{"formula": "adsorbate-free Ru(0001)", "case": "C atom (in CH3; bonded to 3 H, and to 3 Ru of the surface) of reacted ZnMe2 (split into CH3Zn (on Ru) and CH3 (on Ru)), 0.99 nm⁻² coverage", "xc": "r2SCAN on r2SCAN+rVV10 geometries", "remark": "other products may be lower", "ground-state partial charge on C from Bader analysis [e]": -0.44, "Q_Bader of C (final state, incl. core-hole charge) [e]": -1.20, "Bader electrons gained by the adsorbate upon core-hole creation (overestimates the charge transfer)": 0.69}
{"formula": "SiO₂(101) (α-cristobalite, single SiOH: 4.9 nm⁻²)", "case": "C atom (in C10H26HfN3; bonded to 3 H and C; one of 5 alike) of the adsorbed product of the step O-Hf(NEt2)3* → O-Hf(NHEt)(NEt2)2* + CH2=CH2 (earlier: Hf(NEt2)4 binds at O-H and loses NEt2 as HNEt2), 0.61 nm⁻² coverage", "xc": "r2SCAN on r2SCAN+rVV10 geometries", "remark": "the product may have lower forms", "ground-state partial charge on C from Bader analysis [e]": -0.03, "Q_Bader of C (final state, incl. core-hole charge) [e]": -1.14, "Bader electrons gained by the adsorbate upon core-hole creation (overestimates the charge transfer)": 0.07, "spread of the C 1s initial-state shifts across like atoms (highest minus lowest) [eV]": 0.43}
{"formula": "Al₂O₃ (amorphous, 7.2 surface F per nm²)", "case": "C atom (bonded to 2 O and C) of intact adsorbed acetic acid, 0.90 nm⁻² coverage", "xc": "r2SCAN on r2SCAN+rVV10 geometries", "remark": "one small patch, and a learned potential made the glass; the surface is metastable, as it has a lower form", "ground-state partial charge on C from Bader analysis [e]": 1.60}
{"formula": "adsorbate-free Cu(111)", "case": "C atom (bonded to 2 H and 2 C) of intact adsorbed EtCOOH, 1.14 nm⁻² coverage", "xc": "r2SCAN on r2SCAN+rVV10 geometries", "ground-state partial charge on C from Bader analysis [e]": 0.04}
{"formula": "adsorbate-free Mo(110)", "case": "C atom (bonded to 2 O, and to 2 Mo of the surface) of intact adsorbed CO2, 0.89 nm⁻² coverage", "xc": "r2SCAN on r2SCAN+rVV10 geometries", "remark": "at best metastable, as a reacted form is lower", "ground-state partial charge on C from Bader analysis [e]": 0.80, "Q_Bader of C (final state, incl. core-hole charge) [e]": -0.03, "Bader electrons gained by the adsorbate upon core-hole creation (overestimates the charge transfer)": 0.99}
{"formula": "amorphous HfO2 with 6.7 OH per nm²", "case": "C atom (in C8H25HfN4; bonded to 3 H and N; one of 8 alike) of reacted Hf(NMe2)4 (turned into C8H25HfN4 (with H from the slab, on Hf and O)), coverage 0.84 per nm²", "xc": "r2SCAN on r2SCAN+rVV10 geometries", "remark": "one small patch, and a learned potential made the glass; other products may be lower", "ground-state partial charge on C from Bader analysis [e]": 0.40, "Q_Bader of C (final state, incl. core-hole charge) [e]": -0.74, "Bader electrons gained by the adsorbate upon core-hole creation (overestimates the charge transfer)": 0.12, "spread of the C 1s initial-state shifts across like atoms (highest minus lowest) [eV]": 0.63}
{"formula": "clean TiN(100) slab", "case": "C atom (bonded to 3 H and C; one of 2 alike) of intact adsorbed iPrOH, 0.86 nm⁻² coverage", "xc": "r2SCAN on r2SCAN+rVV10 geometries", "remark": "the hole is probably overscreened in this small cell", "Q_Bader of C (final state, incl. core-hole charge) [e]": -1.16, "Bader electrons gained by the adsorbate upon core-hole creation (overestimates the charge transfer)": 0.59}
{"formula": "Ir(111), with a quarter layer of O in fcc hollows (2×2)", "case": "C atom (bonded to 3 H and N; C-N 1.38 Å) of intact adsorbed SiMe3(NMe2), coverage 0.98 per nm²", "xc": "r2SCAN on r2SCAN+rVV10 geometries", "remark": "at best metastable, as a reacted form is lower", "ground-state partial charge on C from Bader analysis [e]": 0.50, "Q_Bader of C (final state, incl. core-hole charge) [e]": -0.69, "Bader electrons gained by the adsorbate upon core-hole creation (overestimates the charge transfer)": 0.62}
{"formula": "amorphous Si3N4 with 4.3 NH2 and 4.3 NH per nm²", "case": "C atom (bonded to 3 H and In; one of 3 alike) of intact adsorbed InMe3, coverage 0.86 per nm²", "xc": "r2SCAN on r2SCAN+rVV10 geometries", "remark": "one small patch, and a learned potential made the glass; the surface is metastable, as it has a lower form; at best metastable, as a reacted form is lower", "ground-state partial charge on C from Bader analysis [e]": -0.36, "Q_Bader of C (final state, incl. core-hole charge) [e]": -1.21, "Bader electrons gained by the adsorbate upon core-hole creation (overestimates the charge transfer)": 0.10, "spread of the C 1s initial-state shifts across like atoms (highest minus lowest) [eV]": 0.22}
{"formula": "bare (100)-oriented silicon surface with asymmetric dimers in a primitive (2×2) pattern", "case": "C atom (bonded to 3 H and O; one of 4 alike) of intact adsorbed Ti(OMe)4, 0.85 nm⁻² coverage", "xc": "r2SCAN on r2SCAN+rVV10 geometries", "ground-state partial charge on C from Bader analysis [e]": 0.53, "spread of the C 1s initial-state shifts across like atoms (highest minus lowest) [eV]": 0.25}
{"formula": "4H-silicon carbide", "case": "B_Si–B_Si complex, 4H polytype, charge 0, on the Si site with 4 C at 1.89 to 1.90 Å, atom: C with 1 B at 1.60 Å and 2 Si at 1.90 to 1.91 Å, 1.6 Å from the defect", "xc": "r²SCAN", "ground-state q_Bader(C) [e]": -1.91}
{"formula": "gaseous triisopropylgallium (Ga(iPr)3)", "case": "C atom (bonded to 3 H and C; one of 6 alike), molecule in isolation", "xc": "r2SCAN on r2SCAN+rVV10 geometries", "ground-state partial charge on C from Bader analysis [e]": 0.02, "Q_Bader of C (final state, incl. core-hole charge) [e]": -1.08, "spread of the C 1s initial-state shifts across like atoms (highest minus lowest) [eV]": 0.15}
{"formula": "gaseous bis(1-dimethylamino-2-methyl-2-propoxo)germanium (Ge(dmamp)2)", "case": "C atom (bonded to O and 3 C; C-O 1.41 Å, C-C 1.53 to 1.54 Å), molecule in isolation", "xc": "r2SCAN on r2SCAN+rVV10 geometries", "ground-state partial charge on C from Bader analysis [e]": 0.63, "Q_Bader of C (final state, incl. core-hole charge) [e]": -0.46}